At the r2SCAN meta-GGA level, the neutral point defect Kr_i in K2ZnO2 (space group Ibam, orthorhombic) (30 atoms per supercell) shows a maximum host-atom displacement of 2.126 Å.
According to MACE-MPA-0 (machine-learned potential), Hf2NiAsP (space group P6_3/mmc, hexagonal) has a bulk modulus B_0 of 156 GPa.
According to GAM, V substituting for Cd (next to 4 Te) in Mg2Cd2SeTe3 (space group R3m) (1 in 8) (remark: doubtful: it includes the strain energy of another functional's geometry) has a ΔE_sub of 1.50 eV.
According to PET-OMat-S (machine-learned potential), TiCoGe (space group Pnma, orthorhombic) has a Voigt–Reuss–Hill shear modulus of 73.28 GPa, a VRH Young's modulus of 190.0 GPa, a ν (Hill average) of 0.296, a polycrystalline P-wave velocity of 5.950 km s⁻¹, a transverse sound velocity v_t of the polycrystalline aggregate of 3.200 km s⁻¹ and an elastic-constant Debye temperature T_D of 442.6 K.
According to DFT (PBEsol), the (110) facet of MnFeAs (space group F-43m, cubic) (film 9.6 angstroms in thickness) (remark: doubtful) has a net magnetization of 0.62 μB per atom.
At the r2SCAN meta-GGA level, the (110) facet of BiNbO4 (space group Cmc2_1, orthorhombic) (film 7.6 angstroms in thickness) shows an ionisation energy of 7.01 eV.
According to r2SCAN meta-GGA, ordered HfTa2.5Nb0.5C3 (space group Cm, monoclinic) (close dopant pair) has a d_min(Nb–Nb) of 3.086 Å.
According to r2SCAN meta-GGA, the point defect S_Se in NiSeO4 (space group Cmcm, orthorhombic) (substitution level 1/6) has a cell parameter a of 5.382 Å, a cell length b of 8.082 Å, a unit cell dimension c of 6.300 Å, a mean dopant–neighbour distance over the 4 closest atoms of 1.484 Å and a ΔV_atom/V_atom of -1.424 %.
According to HSE06+D3, ordered MoS0.5Se1.5 (space group Pmc2_1, orthorhombic) has a computed bandgap of 1.44 eV.
At the MACE-MPA-0 (machine-learned potential) level, Zr5VRu4 (space group P4/mmm, tetragonal) (remark: not the ground state) shows a volume of 17.8 Å3/atom.
At the PET-OMat-S (machine-learned potential) level, La2CuPd5Al (space group Cm) (remark: doubtful: the cell and its end members may not have kept one structure) shows a mixing enthalpy with respect to P-3m1 La2Pd6Al and P-3m1 La2Cu6Al of 1.182 meV atom⁻¹.
According to r2SCAN meta-GGA, the neutral point defect V_Ge in Mn4FeGe3 (space group P-31m, trigonal) (32 atoms per supercell) has an electronic density of states near the Fermi level (within about 0.4 eV) of 0.466 states/eV per atom, a spin polarisation of the electronic states near the Fermi level of -27.36 %, a total spin moment per cell of 61.97 μB and a maximum spin magnetic moment on a single atom of 3.802 μB.
According to DFT (PBEsol), In3Se2 (space group C2/m, monoclinic) has a volume of 26.0 Å3/atom.
At the GAM level, the (100) surface of KCuO2 (space group Cmcm) (6.7 Å film) shows an ionisation energy of 3.72 eV.
At the HSE12s+SOC level, the (100) facet of FrLiPo (space group P4/nmm, tetragonal) (film 10.3 angstroms in thickness) shows an E_vac − E_CBM of 2.19 eV.
At the SevenNet-l3i5 (machine-learned potential) level, the neutral point defect Fe_Tl in Tl2Fe3S4 (space group C2/m, monoclinic) (relative to the pure elements, supercell of 36 atoms) shows a ΔE_f of 1.64 eV.
According to MS-PBEl, a neutral Cu-on-Ni antisite in Ba2NiCu (space group R3m) (28-atom cell) has an electronic density of states near the Fermi level (within about 0.4 eV) of 0.829 states/eV per atom.
At the DFT (PBEsol) level, the (110) facet of V2Fe3Al (space group P4/mmm, tetragonal) (film 8.0 angstroms in thickness) shows an average distance from each atom to its closest neighbor of 2.347 Å, a film thickness measured between the outermost atomic centers of 6.387 Å and a shortest interatomic contact of 2.236 Å.
At the DFT-LDA level, U3FePt2Ga3 (space group P-6, hexagonal) shows an electronic density of states near the Fermi level (within about 0.4 eV) of 1.637 states/eV per atom, a spin polarisation of the electronic states near the Fermi level of 45.72 %, a maximum spin magnetic moment on a single atom of 1.214 μB and a mixing enthalpy with respect to P-62m UPtGa and P-62m UFeGa of -22.59 meV atom⁻¹.
According to HSE06 hybrid DFT, the (11-20) facet of Pd2AgCuIn (space group R3m, rhombohedral) (film 4.3 angstroms in thickness) has an electronic density of states near the Fermi level (within about 0.2 eV) of 0.391 states/eV per atom.
At the PBEsol+DMFT level, the neutral point defect V_Fe in FeCo7 (space group Fm-3m, cubic) (32 atoms per supercell) shows a highest long-lived on-site d-electron moment in the paramagnetic (PM) phase of 2.108 μB and a largest equal-time local magnetic moment of any d shell of 2.539 μB.
According to HSE06 hybrid DFT, Ta5MoIr6 (space group Cm, monoclinic) (close dopant pair) has an electronic density of states near the Fermi level (within about 0.4 eV) of 0.556 states/eV per atom.
At the HSE06 hybrid DFT level, the neutral point defect V_Ir in La4IrSe2S (space group P2/m, monoclinic) (relative to the pure elements, supercell of 32 atoms) (remark: doubtful: it includes the strain energy of another functional's geometry) shows a ΔE_f of 1.82 eV.
According to HISS, the (101) facet of Mg5Pt3 (space group I4/mcm, tetragonal) (film 4.7 angstroms in thickness) (remark: doubtful: it includes the strain energy of another functional's geometry) has a surface energy σ of 1.11 J/m².